Relaxed structures from a DFT study of these cases:
- an O vacancy with added NH near the interface of amorphous Al2O3 on amorphous InGaZnO4
- an O vacancy near the interface of amorphous Al2O3 on amorphous InGaZnO4

They can include metastable forms and reference structures, such as a clean host or a free molecule. Learned potentials proposed many of the starting structures, and made any amorphous part.

A periodic cell (Al52Ga20HIn20NO157Zn20, charge +6), relaxed in r2SCAN:
271
Lattice="11 0 0 0 11 0 0 0 25.6374" pbc="T T T"
O 0.28 9.928 0.238
Ga 8.29 3.676 0.325
O 7.545 9.473 0.274
Zn 6.923 0.264 0.603
In 2.576 3.948 0.552
O 5.656 7.184 0.625
Zn 3.555 0.57 0.699
Ga 5.71 5.309 1.05
O 9.033 5.251 1.004
In 9.422 9.067 0.972
In 10.983 6.127 1.118
In 3.581 7.498 1.086
O 5.917 3.216 1.239
O 1.419 7.726 1.157
O 3.871 5.352 1.468
O 3.167 2.203 1.742
O 9.037 2.606 1.694
Zn 10.932 2.942 1.659
O 3.328 9.919 1.719
O 0.46 1.017 1.753
Zn 1.467 9.664 1.798
O 0.962 4.481 2.201
O 5.851 0.271 2.357
O 9.675 7.503 2.45
O 8.866 10.515 2.473
Ga 5.738 2.101 2.618
O 6.438 5.639 2.812
Zn 8.455 5.789 2.785
Ga 10.4 0.338 3.036
O 4.336 7.778 3.098
Ga 2.822 2.045 3.506
O 0.407 9.749 3.455
Zn 8.789 2.837 3.583
In 4.201 9.946 3.59
Zn 4.919 4.766 3.786
O 1.075 6.715 3.791
Ga 10.755 7.979 3.857
In 7.388 10.838 3.893
O 7.076 1.985 3.991
O 4.583 2.704 3.977
Ga 1.363 4.88 4.001
O 9.365 4.568 4.157
Zn 2.914 7.12 4.24
In 6.053 7.4 4.238
O 1.588 3.025 4.393
O 2.906 0.507 4.542
O 10.063 1.422 4.483
O 3.218 5.195 4.622
O 5.948 9.543 4.666
O 7.982 7.085 4.861
O 2.904 8.871 5.073
Zn 1.46 10.115 5.057
O 6.169 4.451 5.363
Ga 5.813 2.646 5.494
O 10.681 8.301 5.66
O 8.366 10.252 5.722
Zn 0.277 3.001 5.76
In 8.282 5.191 5.754
O 0.942 4.968 6.017
O 5.049 6.927 6.068
In 9.817 0.556 6.417
In 2.893 4.211 6.545
In 8.761 8.245 6.489
Zn 2.994 1.067 6.561
O 6.824 1.565 6.58
Zn 0.387 6.693 6.653
O 0.786 10.835 6.733
O 4.343 2.532 6.804
In 3.873 8.393 6.839
O 9.957 2.604 7.073
O 4.329 10.541 7.078
In 6.658 10.605 7.219
O 1.713 2.576 7.345
Zn 5.699 5.553 7.268
O 9.502 6.376 7.278
O 7.441 4.627 7.557
O 1.783 7.868 7.59
O 7.156 8.65 7.704
In 7.993 2.648 7.945
Ga 0.897 9.484 7.976
O 8.562 0.536 8.215
O 4.137 4.675 8.22
O 10.201 9.137 8.675
Ga 4.597 2.806 8.757
In 0.246 3.104 8.817
Zn 8.492 5.667 8.84
O 4.29 8.466 8.941
Ga 4.14 10.373 8.928
O 6.076 6.188 9.264
O 2.141 9.98 9.29
O 9.216 3.801 9.417
O 3.931 1.145 9.529
O 6.466 2.599 9.45
Zn 2.395 7.82 9.532
O 6.055 10.391 9.465
In 6.389 8.219 9.593
In 9.263 10.758 9.919
O 10.974 1.19 9.992
Ga 4.671 5.363 10.104
Ga 10.078 7.912 10.131
O 8.428 7.073 10.225
O 1.463 4.003 10.257
O 0.659 7.088 10.343
Zn 5.893 1.006 10.548
O 4.353 3.579 10.532
O 3.285 6.526 10.688
Zn 2.427 0.048 10.842
In 7.926 3.235 10.949
O 8.049 1.092 11.168
N 10.721 1.561 11.304
Ga 2.764 3.157 11.328
O 9.807 9.374 11.318
O 10.523 2.726 11.415
In 1.396 5.672 11.667
O 3.25 9.555 11.882
O 2.26 1.526 11.987
O 5.505 5.867 11.96
Zn 7.536 6.354 11.963
Ga 4.382 7.406 11.972
O 5.851 8.545 12.004
H 8.093 1.044 12.152
O 5.205 1.101 12.327
O 8.166 4.559 12.418
O 2.683 4.34 12.74
Zn 4.913 10.25 12.676
Ga 9.798 8.849 13.072
O 8.261 7.74 13.2
O 0.455 7.935 13.25
Zn 4.444 4.809 13.347
Ga 2.148 8.896 13.253
O 0.105 5.323 13.371
O 3.238 7.286 13.361
Ga 1.45 1.148 13.571
O 7.84 2.009 13.716
O 1.127 10.384 13.74
Ga 5.961 1.868 13.773
O 10.965 2.141 13.872
O 5.906 3.693 13.915
Ga 6.699 8.418 13.872
Al 7.706 3.994 14.062
Al 10.809 3.845 14.246
O 6.267 10.174 14.179
Al 0.419 6.672 14.509
O 9.445 9.946 14.492
In 9.33 1.056 14.929
O 9.238 3.743 15.031
O 7.389 5.549 15
O 2.984 9.139 14.997
O 5.651 7.574 15.226
O 4.114 5.624 15.281
Al 3.559 7.43 15.256
O 1.999 1.046 15.388
O 1.876 6.579 15.435
O 5.364 1.407 15.489
O 10.088 7.15 15.547
Al 1.815 10.3 15.599
O 0.777 4.101 15.729
Al 5.789 5.677 15.845
Al 6.217 10.888 15.805
O 3.085 3.269 15.891
Al 2.49 4.955 15.963
Al 9.727 8.928 15.956
Al 8.517 6.435 16.105
Al 1.404 2.475 16.23
O 7.88 0.25 16.328
O 8.095 8.239 16.297
O 0.318 9.669 16.378
Al 4.607 2.687 16.523
O 10.542 1.883 16.56
Al 9.593 3.449 16.831
O 5.708 4.073 16.796
O 5.45 9.702 16.82
Al 6.445 8.198 16.982
O 3.764 7.683 17.201
O 8.858 5.089 17.251
O 7.987 2.749 17.393
O 6.641 6.366 17.356
O 2.647 10.408 17.427
Al 7.193 4.301 17.726
O 2.387 5.199 17.737
Al 4.023 9.344 17.786
Al 7.865 1.079 17.906
O 4.217 1.85 18.019
O 1.567 2.465 18.031
Al 0.823 9.604 18.097
Al 2.644 6.846 18.329
Al 2.616 1.027 18.466
O 10.374 3.513 18.513
O 1.348 8.003 18.523
O 6.415 0.475 18.661
Al 10.863 1.762 18.75
Al 1.131 4.329 18.715
O 6.701 8.461 18.735
O 10.141 9.111 18.66
O 9.319 0.807 18.846
O 0.889 0.193 18.896
O 0.101 5.772 18.905
Al 7.176 6.776 19.215
Al 9.431 5.072 19.27
O 8.915 6.838 19.339
Al 10.656 7.456 19.325
O 7.446 4.747 19.397
Al 5.103 1.461 19.574
O 4.44 9.339 19.565
Al 6.313 9.919 19.823
Al 9.426 10.29 19.765
O 3.408 6.697 19.911
O 3.306 0.852 20.071
O 1.9 4.209 20.341
O 5.887 6.355 20.355
O 0.477 1.918 20.479
O 5.976 2.771 20.478
O 7.925 10.156 20.544
Al 4.791 7.734 20.709
Al 0.941 0.185 20.831
Al 6.113 4.6 20.847
O 5.543 0.3 20.926
O 1.995 9.733 20.878
O 9.772 4.691 20.965
O 0.068 7.466 21.037
Al 2.946 5.461 21.086
Al 3.716 10.348 21.066
O 10.392 10.408 21.172
O 6.138 8.76 21.421
Al 1.315 2.999 21.533
O 4.36 4.552 21.665
Al 1.611 8.168 21.802
Al 6.59 1.636 21.868
Al 0.048 5.772 21.861
O 3.602 8.302 21.98
O 1.825 6.294 22.159
Al 7.528 9.591 22.173
O 8.253 2.33 22.257
O 7.172 4.851 22.322
Al 8.85 4.185 22.415
O 0.98 0.482 22.61
O 2.689 2.463 22.558
O 0.463 4.008 22.656
O 3.835 10.912 22.826
O 6.966 0.097 23.04
Al 4.132 3.379 22.979
O 9.013 9.063 23.029
Al 10.564 10.237 22.951
O 9.769 5.911 23.121
O 5.594 2.395 23.164
O 0.746 8.859 23.295
Al 2.463 0.868 23.361
O 5.007 6.449 23.568
Al 4.149 7.932 23.621
Al 6.556 5.758 23.722
Al 9.262 7.439 23.775
Al 5.33 10.848 23.776
Al 8.715 1.727 23.873
O 9.979 0.526 24.242
O 9.321 3.519 24.206
O 7.57 7.146 24.232
O 5.377 9.131 24.235
Al 0.101 3.963 24.349
O 4.064 3.494 24.753
O 2.85 8.083 24.782
O 2.15 0.575 25.025
Al 1.063 8.4 25.013
Al 5.721 2.673 25.051
O 6.659 4.584 25.104
O 7.51 1.958 25.19
O 1.053 5.163 25.209
O 10.295 7.65 25.218
Al 6.547 8.226 25.205
O 5.197 0.829 25.268
O 0.569 2.615 25.388
Al 0.44 0.781 25.52

A periodic cell (Al52Ga20HIn20NO157Zn20, charge +4, net moment 2 μB), relaxed in r2SCAN:
271
Lattice="11 0 0 0 11 0 0 0 25.6374" pbc="T T T"
O 7.566 9.481 0.246
O 0.286 9.926 0.227
Ga 8.279 3.691 0.327
In 2.57 3.957 0.524
Zn 6.923 0.264 0.61
O 5.668 7.187 0.598
Zn 3.546 0.574 0.695
Ga 5.702 5.315 1.044
O 9.017 5.272 1.005
In 9.43 9.07 0.994
In 10.979 6.135 1.138
In 3.585 7.521 1.069
O 1.413 7.727 1.129
O 5.917 3.219 1.217
O 3.858 5.375 1.397
O 3.351 9.851 1.613
O 0.427 1.007 1.739
O 3.134 2.228 1.69
O 9.022 2.627 1.694
Zn 10.924 2.931 1.654
Zn 1.477 9.657 1.808
O 0.944 4.475 2.187
O 5.866 0.28 2.336
O 9.667 7.514 2.471
O 8.863 10.513 2.489
Ga 5.766 2.109 2.612
O 6.426 5.634 2.804
Zn 8.448 5.789 2.808
Ga 10.408 0.322 3.061
O 4.33 7.754 3.084
Ga 2.823 2.069 3.474
O 0.426 9.746 3.469
In 4.22 9.929 3.516
Zn 8.796 2.83 3.6
O 1.06 6.724 3.728
Zn 4.935 4.772 3.825
O 4.586 2.727 3.932
Ga 10.751 7.993 3.895
In 7.397 10.848 3.943
O 7.079 1.986 3.981
Ga 1.342 4.884 3.987
O 9.335 4.573 4.169
Zn 2.886 7.14 4.238
O 2.922 0.44 4.268
In 6.042 7.396 4.258
O 1.578 3.021 4.387
O 10.051 1.409 4.496
O 3.203 5.211 4.587
O 5.952 9.519 4.607
O 7.958 7.067 4.917
Zn 1.564 10.242 5.031
O 2.909 8.874 5.071
O 6.165 4.431 5.385
Ga 5.754 2.63 5.51
O 10.629 8.27 5.692
Zn 0.24 3.019 5.773
In 8.276 5.167 5.805
O 8.357 10.248 5.761
O 0.9 4.989 5.947
O 5.04 6.919 6.077
In 9.781 0.577 6.473
O 6.803 1.548 6.547
In 2.857 4.231 6.505
In 8.713 8.255 6.556
O 4.258 2.549 6.738
Zn 0.327 6.666 6.682
O 0.807 10.852 6.718
In 3.869 8.397 6.849
Zn 2.876 1.11 7.087
O 9.859 2.638 7.056
O 4.267 10.515 7.149
O 1.613 2.674 7.343
Zn 5.668 5.547 7.306
O 9.454 6.365 7.339
In 6.585 10.662 7.345
O 7.419 4.601 7.598
O 1.762 7.817 7.565
O 7.101 8.706 7.772
Ga 0.874 9.435 7.907
In 7.919 2.62 8.031
O 4.068 4.694 8.193
O 8.492 0.516 8.263
O 10.177 9.114 8.62
Ga 4.514 2.841 8.731
In 0.183 3.013 8.884
Zn 8.412 5.623 8.91
O 4.245 8.416 8.957
Ga 4 10.33 9.035
O 3.491 1.215 9.157
O 6.282 2.517 9.317
O 6.034 6.182 9.265
O 2.069 9.889 9.307
O 9.199 3.717 9.523
Zn 2.334 7.781 9.525
In 6.331 8.229 9.641
O 5.835 10.443 9.556
O 0.128 1.1 9.675
In 9.534 10.876 9.904
Ga 10.026 7.92 10.101
Ga 4.655 5.362 10.165
O 8.385 7.076 10.22
Zn 1.844 0.548 10.31
O 0.589 7.063 10.333
O 1.273 3.933 10.42
O 4.251 3.58 10.509
Zn 5.997 1.094 10.552
O 3.227 6.511 10.694
O 8.023 0.964 11.103
In 8.429 3.055 11.295
O 9.803 9.37 11.297
Ga 2.696 3.168 11.389
In 1.375 5.688 11.673
O 2.393 1.441 11.917
O 5.458 5.949 11.939
Zn 7.477 6.378 11.925
Ga 4.299 7.534 11.929
O 5.929 8.544 11.938
O 3.373 9.329 11.855
H 8.028 0.722 12.046
O 10.283 2.386 12.232
O 5.207 1.149 12.283
O 8.156 4.647 12.453
Zn 4.926 10.287 12.534
N 10.275 1.25 12.746
O 2.704 4.407 12.737
Ga 9.808 8.863 13.052
O 8.284 7.739 13.204
O 0.495 8.014 13.292
Ga 2.218 8.908 13.256
Zn 4.409 4.962 13.36
O 0.154 5.436 13.439
O 3.275 7.22 13.415
Ga 1.755 1.138 13.591
Ga 5.881 2.003 13.717
O 7.757 2.115 13.651
Ga 6.703 8.433 13.807
O 1.257 10.421 13.789
O 5.873 3.818 13.962
Al 7.719 4.041 14.07
O 6.246 10.184 14.106
O 0.928 2.601 14.207
Al 10.953 3.989 14.342
O 9.472 9.935 14.501
Al 0.471 6.772 14.561
In 9.247 1.052 14.865
O 9.324 3.657 14.918
O 7.454 5.544 15.049
O 3.056 9.116 15.019
O 5.707 7.58 15.209
Al 3.61 7.425 15.27
O 5.328 1.449 15.421
O 4.135 5.648 15.368
O 2.251 0.961 15.514
O 1.903 6.619 15.517
O 10.12 7.171 15.592
Al 1.882 10.268 15.619
Al 6.162 10.911 15.715
Al 5.829 5.658 15.847
O 3.055 3.34 15.858
Al 1.402 2.459 16.032
O 0.626 4.24 16.039
Al 9.765 8.94 15.964
Al 2.485 5.003 16.052
Al 8.547 6.466 16.15
O 7.819 0.264 16.255
O 8.136 8.268 16.329
O 10.551 1.822 16.413
O 0.374 9.64 16.379
Al 4.574 2.717 16.481
Al 9.735 3.47 16.753
O 5.737 4.056 16.805
O 5.464 9.729 16.792
Al 6.468 8.222 16.944
O 8.902 5.064 17.221
O 3.838 7.676 17.238
O 8.068 2.728 17.3
O 6.687 6.384 17.34
O 2.663 10.331 17.492
Al 7.259 4.243 17.681
Al 7.88 1.074 17.839
O 2.478 5.195 17.814
Al 4.077 9.334 17.801
O 1.547 2.434 17.942
O 4.226 1.854 17.975
Al 0.879 9.574 18.096
Al 2.62 1.024 18.39
Al 2.707 6.85 18.353
O 10.371 3.459 18.502
O 1.374 7.961 18.531
O 6.442 0.49 18.648
Al 1.142 4.287 18.641
O 10.176 9.081 18.643
Al 10.887 1.735 18.719
O 6.715 8.473 18.711
O 9.337 0.769 18.775
O 0.892 0.174 18.881
O 0.108 5.729 18.872
Al 9.445 5.033 19.236
Al 7.192 6.774 19.164
O 8.931 6.812 19.3
Al 10.68 7.418 19.292
O 7.467 4.708 19.358
Al 5.109 1.459 19.535
O 4.476 9.332 19.577
Al 9.447 10.27 19.726
Al 6.336 9.923 19.807
O 3.444 6.705 19.941
O 3.32 0.842 20.013
O 1.895 4.195 20.31
O 5.924 6.35 20.326
O 0.485 1.902 20.457
O 5.982 2.764 20.456
O 7.948 10.159 20.524
Al 4.826 7.724 20.726
Al 0.953 0.173 20.801
Al 6.134 4.592 20.809
O 5.553 0.3 20.903
O 9.775 4.683 20.947
O 2.009 9.722 20.855
O 0.084 7.447 21.01
Al 3.728 10.352 21.038
Al 2.948 5.439 21.062
O 10.402 10.397 21.145
O 6.173 8.751 21.418
Al 1.312 2.994 21.505
O 4.371 4.539 21.633
Al 6.595 1.631 21.843
Al 0.054 5.761 21.838
Al 1.626 8.156 21.785
O 3.618 8.314 21.975
O 1.836 6.277 22.142
O 8.258 2.325 22.24
Al 7.551 9.595 22.156
O 7.178 4.845 22.3
Al 8.855 4.18 22.396
O 2.692 2.458 22.527
O 0.992 0.466 22.583
O 0.462 3.995 22.642
O 3.844 10.92 22.803
Al 4.14 3.368 22.948
Al 10.575 10.233 22.927
O 6.973 0.093 23.02
O 9.029 9.062 23.01
O 5.601 2.385 23.142
O 9.778 5.915 23.1
Al 2.466 0.867 23.342
O 0.749 8.846 23.276
O 5.019 6.454 23.516
Al 4.155 7.933 23.611
Al 6.562 5.758 23.7
Al 9.272 7.44 23.766
Al 5.336 10.851 23.762
Al 8.716 1.729 23.863
O 9.984 0.526 24.214
O 9.311 3.527 24.189
O 7.574 7.149 24.205
O 5.381 9.134 24.226
Al 0.091 3.962 24.337
O 4.064 3.493 24.718
O 2.844 8.064 24.752
O 2.145 0.582 25.004
Al 5.719 2.671 25.037
Al 1.061 8.394 25.004
O 6.657 4.59 25.084
O 7.512 1.958 25.176
O 1.031 5.165 25.2
O 10.287 7.653 25.214
Al 6.563 8.233 25.19
O 5.195 0.83 25.25
O 0.548 2.608 25.371
Al 0.435 0.775 25.513

A periodic cell (Al52Ga20HIn20NO157Zn20, charge +6), relaxed in r2SCAN:
271
Lattice="11 0 0 0 11 0 0 0 25.6374" pbc="T T T"
O 0.281 9.928 0.231
Ga 8.288 3.682 0.329
O 7.547 9.475 0.27
Zn 6.926 0.267 0.606
In 2.575 3.951 0.557
O 5.649 7.183 0.613
Zn 3.557 0.573 0.707
O 9.028 5.26 1.001
In 9.425 9.068 0.974
Ga 5.707 5.311 1.053
In 10.984 6.127 1.123
In 3.58 7.504 1.092
O 5.915 3.221 1.237
O 1.418 7.729 1.154
O 3.867 5.359 1.464
O 0.461 1.016 1.748
O 3.164 2.205 1.744
O 9.041 2.612 1.691
Zn 10.937 2.94 1.662
O 3.335 9.915 1.718
Zn 1.472 9.671 1.792
O 0.966 4.481 2.199
O 5.854 0.276 2.354
O 9.683 7.505 2.449
O 8.868 10.521 2.462
Ga 5.745 2.105 2.618
O 6.439 5.644 2.81
Zn 8.454 5.796 2.787
Ga 10.404 0.336 3.035
O 4.348 7.781 3.101
O 0.415 9.751 3.448
Ga 2.828 2.046 3.511
Zn 8.799 2.84 3.584
In 4.205 9.948 3.594
Zn 4.933 4.77 3.794
O 1.091 6.715 3.78
Ga 10.771 7.978 3.851
In 7.396 10.847 3.89
O 7.084 1.993 3.981
O 4.588 2.707 3.976
Ga 1.375 4.881 4.001
O 9.374 4.574 4.149
Zn 2.93 7.118 4.248
In 6.057 7.409 4.255
O 1.589 3.026 4.39
O 2.912 0.506 4.542
O 10.066 1.423 4.475
O 3.229 5.191 4.622
O 5.956 9.553 4.669
O 7.992 7.087 4.856
O 2.912 8.869 5.075
Zn 1.464 10.108 5.058
O 6.178 4.451 5.368
Ga 5.811 2.647 5.496
O 10.704 8.31 5.651
O 8.388 10.252 5.702
Zn 0.29 3.012 5.766
In 8.3 5.195 5.752
O 0.961 4.978 6.017
O 5.043 6.926 6.078
In 9.833 0.561 6.414
In 8.782 8.255 6.48
Zn 2.997 1.063 6.573
O 6.832 1.565 6.561
In 2.909 4.213 6.553
Zn 0.412 6.706 6.655
O 0.81 10.85 6.73
O 4.346 2.53 6.807
In 3.871 8.399 6.851
O 9.963 2.613 7.063
O 4.342 10.541 7.079
In 6.676 10.605 7.196
Zn 5.715 5.548 7.268
O 9.525 6.389 7.265
O 1.717 2.59 7.351
O 7.46 4.642 7.556
O 1.786 7.883 7.603
O 7.145 8.639 7.661
In 8 2.649 7.932
Ga 0.898 9.506 7.987
O 8.579 0.533 8.185
O 4.155 4.669 8.227
O 10.197 9.171 8.673
Ga 4.624 2.783 8.777
In 0.261 3.117 8.818
Zn 8.532 5.676 8.828
Ga 4.17 10.389 8.933
O 4.298 8.478 8.952
O 6.087 6.188 9.29
O 2.149 9.984 9.292
O 6.472 2.615 9.421
O 9.261 3.837 9.39
O 3.917 1.143 9.528
O 6.082 10.387 9.454
Zn 2.4 7.852 9.555
In 6.399 8.223 9.557
O 10.998 1.207 10.009
In 9.208 10.817 9.963
Ga 4.663 5.354 10.08
Ga 10.095 7.95 10.117
O 8.443 7.098 10.196
O 1.472 4.008 10.28
O 0.667 7.106 10.362
O 4.365 3.582 10.546
Zn 6.075 0.984 10.574
O 3.294 6.522 10.687
Zn 2.447 0.088 10.816
In 8.028 3.186 10.926
O 8.066 1.12 11.155
N 10.767 1.561 11.316
Ga 2.781 3.167 11.344
O 9.815 9.388 11.318
O 10.532 2.724 11.442
In 1.403 5.675 11.675
Zn 7.532 6.37 11.881
O 3.216 9.579 11.887
O 2.285 1.536 12.008
O 5.521 5.859 11.995
Ga 4.385 7.381 11.977
O 5.829 8.545 12.009
O 5.205 1.107 12.3
O 8.192 4.57 12.38
Zn 4.889 10.257 12.649
H 8.027 1.244 12.705
O 2.71 4.351 12.761
Ga 9.778 8.824 13.053
O 8.237 7.728 13.182
Zn 4.493 4.778 13.35
O 0.44 7.92 13.264
Ga 2.131 8.898 13.251
O 0.086 5.296 13.379
O 3.228 7.295 13.358
Ga 1.465 1.133 13.571
O 7.875 1.639 13.631
Ga 5.969 1.827 13.756
Ga 6.671 8.413 13.85
O 1.11 10.379 13.77
O 10.968 2.105 13.898
O 6.02 3.646 13.895
Al 7.709 4.207 14.041
Al 10.77 3.81 14.234
O 6.221 10.16 14.185
Al 0.401 6.65 14.514
O 9.449 9.884 14.505
In 9.412 0.948 14.97
O 9.154 3.658 14.975
O 7.377 5.645 15.014
O 2.971 9.13 15.006
Al 3.55 7.429 15.245
O 5.639 7.592 15.248
O 4.12 5.616 15.265
O 2.006 1.039 15.401
O 1.87 6.564 15.426
O 5.385 1.426 15.486
O 10.083 7.121 15.578
Al 1.812 10.293 15.608
O 0.73 4.083 15.73
Al 6.212 10.886 15.8
O 3.075 3.27 15.881
Al 2.479 4.95 15.949
Al 5.772 5.729 15.882
Al 9.746 8.896 15.971
Al 1.396 2.469 16.227
Al 8.5 6.465 16.175
O 7.877 0.239 16.33
O 8.109 8.259 16.342
O 0.313 9.676 16.397
Al 4.603 2.697 16.523
O 10.535 1.864 16.567
Al 9.57 3.419 16.818
O 5.705 4.095 16.791
O 5.444 9.716 16.835
Al 6.452 8.229 16.998
O 8.839 5.053 17.224
O 3.765 7.672 17.202
O 7.971 2.724 17.4
O 6.66 6.39 17.366
O 2.643 10.4 17.439
Al 7.187 4.271 17.735
O 2.383 5.189 17.726
Al 4.018 9.334 17.795
Al 7.858 1.056 17.913
O 4.215 1.856 18.016
O 1.56 2.465 18.029
Al 0.828 9.601 18.114
Al 2.645 6.834 18.328
Al 2.613 1.026 18.466
O 10.357 3.499 18.506
O 1.347 7.989 18.515
O 6.407 0.468 18.67
Al 1.129 4.317 18.708
O 10.148 9.103 18.677
O 9.316 0.792 18.849
Al 10.854 1.756 18.762
O 6.701 8.467 18.752
O 0.887 0.196 18.901
O 0.097 5.756 18.893
Al 7.175 6.777 19.221
Al 9.43 5.054 19.27
O 8.917 6.824 19.304
Al 10.659 7.442 19.319
O 7.445 4.741 19.396
Al 5.097 1.457 19.579
O 4.435 9.331 19.572
Al 6.307 9.919 19.839
Al 9.423 10.278 19.776
O 3.408 6.689 19.91
O 3.308 0.847 20.068
O 1.896 4.205 20.336
O 5.886 6.351 20.354
O 0.471 1.918 20.485
O 5.975 2.768 20.476
O 7.922 10.154 20.554
Al 4.789 7.729 20.716
Al 0.935 0.184 20.838
O 5.539 0.298 20.933
Al 6.108 4.596 20.852
O 1.986 9.729 20.87
O 9.769 4.689 20.966
O 0.064 7.456 21.031
Al 2.942 5.456 21.086
Al 3.709 10.339 21.072
O 10.388 10.409 21.18
O 6.136 8.756 21.428
Al 1.313 3 21.536
O 4.355 4.545 21.661
Al 1.605 8.165 21.802
Al 6.588 1.635 21.873
Al 0.045 5.769 21.866
O 3.596 8.308 21.979
O 1.824 6.293 22.157
Al 7.524 9.589 22.185
O 8.251 2.331 22.259
O 7.168 4.851 22.322
Al 8.846 4.186 22.419
O 0.982 0.478 22.614
O 2.687 2.462 22.556
O 0.463 4.013 22.657
O 3.831 10.911 22.828
O 6.962 0.098 23.044
Al 4.129 3.378 22.981
O 9.011 9.063 23.034
Al 10.561 10.236 22.96
O 9.763 5.912 23.118
O 5.591 2.396 23.164
O 0.743 8.854 23.292
Al 2.463 0.869 23.367
O 5.003 6.451 23.543
Al 4.146 7.934 23.62
Al 6.55 5.761 23.722
Al 9.258 7.438 23.781
Al 5.326 10.85 23.78
Al 8.715 1.731 23.877
O 9.978 0.529 24.242
O 9.32 3.523 24.205
O 7.564 7.148 24.229
O 5.376 9.132 24.233
Al 0.1 3.964 24.352
O 4.06 3.494 24.753
O 2.849 8.082 24.781
O 2.153 0.576 25.029
Al 1.063 8.397 25.013
Al 5.72 2.677 25.053
O 6.654 4.587 25.101
O 7.509 1.962 25.19
O 1.051 5.167 25.208
O 10.294 7.649 25.218
Al 6.547 8.23 25.207
O 5.196 0.832 25.269
O 0.57 2.615 25.384
Al 0.441 0.782 25.521
